RPBE//r²SCAN+rVV10 run on Si(111), with one H on each top Si atom, etch step (*Si)Si(OH)3 + H2O(g) → *SiH + Si(OH)4(g) (H2O breaking the last Si-Si back bond; once the site has reacted with 2 H2O), 1.15 nm² cell (remark: not checked against measurements; may include the relief of strain in an etched pit) finished: reaction energy (from the separated reactants to the separated products) = -1.84 eV, reaction energy (from the separated reactants to the adsorbed products, before desorption) = -1.58 eV, desorption energy of the gaseous product = -0.26 eV
r²SCAN+rVV10//rev-vdW-DF2 run on CCHCHO + O → CCHCO + OH reaction with all species adsorbed on Co(0001) (remark: not checked against measurements) finished: reaction energy (each species adsorbed separately) = 0.21 eV
r²SCAN+rVV10 run on F-covered Mo(110) (3.6 F atoms per nm² on the terrace), etch step *MoF + *F → MoF2(g) (the Mo is an adatom, and takes F from the terrace), 1.12 nm² cell (remark: not checked against measurements) finished: reaction energy (to the adsorbed products, before desorption) = 0.25 eV, reaction energy (to the adsorbed product in its lowest form found) = -0.17 eV
r²SCAN+rVV10 run on clean Si(001)-(2×1) apart from the reaction site, reaction Cl* + H* → HCl(g) (recombinative desorption) at neighbouring atoms of two dimers in one row (Ge-Cl and Ge-H), 2.36 nm² cell (remark: not checked against measurements; a state with two lone dangling bonds may have a lower, spin-polarized form) finished: reaction energy (to the separated products) = 1.86 eV, reaction energy (to the adsorbed products, before desorption) = 1.43 eV, desorption energy of the gaseous product = 0.42 eV
r²SCAN+rVV10//rev-vdW-DF2 run on bond scission of adsorbed CH₂CHOH that gives CH₂COH* and H* on iridium (111) (remark: not checked against measurements) finished: reaction energy (each species adsorbed separately) = -0.39 eV
optB88-vdW//r²SCAN+rVV10 run on amorphous SiO₂ with 4.1×10¹⁴ OH/cm², reaction O-H* + Hf(OiPr)4 → O-Hf(OiPr)3* + iPrOH (Hf(OiPr)4 = tetraisopropoxohafnium) at a full inhibitor layer of bis(dimethylamino)dimethylsilane (bound by SiMe2(NMe2)2 + H* → SiC4H12N* + C2H7N; 2.1 per nm²), less one molecule per cell,, 1.45 nm² cell (remark: not checked against measurements; one patch of a glass that a learned potential made; the reference layer relaxed to a lower form; the slab has a lower form) finished: reaction energy (from the separated reactants to the adsorbed products) = -2.18 eV
RPBE//rev-vdW-DF2 run on the reaction N2H4* → 2 NH2* on Ru(0001) precovered with 5.9 NH per nm², 1.02 nm² cell (remark: not checked against measurements; the layer rearranges into a lower form than its reference) finished: reaction energy (each species adsorbed separately) = -1.65 eV
optB88-vdW//rev-vdW-DF2 run on Ta(CH₃)₃Cl₂* dissociation to Ta(CH₃)₂Cl₂* + CH₃* on TaSi₂(10-12)-Si (remark: this method puts whole depositions too far uphill; the surface itself rearranges) finished: reaction energy (each species adsorbed separately) = -0.85 eV
RPBE//rev-vdW-DF2 run on RhF₆* + AlH₂* → RhF₅* + AlH₂F* on Rh(111) (remark: this method puts whole depositions too far uphill; a bond is so stretched that an adsorbate may be little more than its pieces) finished: reaction energy (each species adsorbed separately) = -3.03 eV
r²SCAN+rVV10 run on amorphous Al₂O₃ with 7.2×10¹⁴ OH/cm², reaction [CHO2]* + MoCl5 → Cl* + [CHO2]MoCl4* at a full inhibitor layer of HCOOH (bound by HCOOH + OH* → CHO2* + H2O; 4.5 per nm²), 1.11 nm² cell (remark: not checked against measurements; in the adsorbed product the ligand only bridges to the surface; one patch of a glass that a learned potential made; the slab has a lower form) finished: reaction energy (from the separated reactants to the adsorbed products) = -0.54 eV
optB88-vdW//rev-vdW-DF2 run on Cl transfer to the surface, SiCl₃OC(CH₃)(CHC(CH₃)(O))* → SiCl₂OC(CH₃)(CHC(CH₃)(O))* + Cl*, on Si-terminated CoSi₂(111) (remark: not checked against measurements; a lower, chelated state may have been missed) finished: reaction energy (each species adsorbed separately) = -0.67 eV
rev-vdW-DF2//r²SCAN+rVV10 run on bare monoclinic HfO2(001), etch step NF3(g) → F (on 2 Hf) + NF2 (on 1 Hf) (NF3 breaking its N-F bond), 1.06 nm² cell (remark: not checked against measurements; its electronic state is in doubt; the surface is metastable, as it has a lower form) finished: reaction energy (from the separated reactants to the product) = -0.78 eV
RPBE//rev-vdW-DF2 run on decomposition of adsorbed Zn(C₂H₅)F to adsorbed ZnF and adsorbed C₂H₅ on the W(110) surface (remark: this method puts whole depositions too far uphill; an adsorbate has partly split) finished: reaction energy (each species adsorbed separately) = -0.07 eV
ωB97M-V//r²SCAN+rVV10 run on amorphous Si₃N₄ substrate (NH₂ density 4.3/nm², NH density 4.3/nm²) after HBr-eliminating chemisorption of the MoO₂Br₂ precursor on N-H* to give N-MoO₂Br*, reaction MoO2Br* + H2 → MoHOBr(OH)*, 1.16 nm² cell (remark: not checked against measurements; its edge-sharing tetrahedra may be unusually reactive; one patch of a glass that a learned potential made; the precursor's own reaction is doubtful; the slab has a lower form) finished: reaction energy (from the separated reactants to the adsorbed products) = 0.44 eV
optB88-vdW//rev-vdW-DF2 run on bond-breaking step that turns adsorbed CH₃C(CH)NCCHN into adsorbed CH₃C(C)NCCHN plus hydrogen adatom on Al/Co-terminated CoAl(110) (remark: not checked against measurements) finished: reaction energy (each species adsorbed separately) = -0.28 eV
r²SCAN+rVV10//rev-vdW-DF2 run on reaction MoH(NH2)Cp2* → Mo(NH2)Cp2* + H* on Mo/N-terminated β-Mo2N(001) (remark: this method puts whole depositions too far uphill) finished: reaction energy (each species adsorbed separately) = 0.10 eV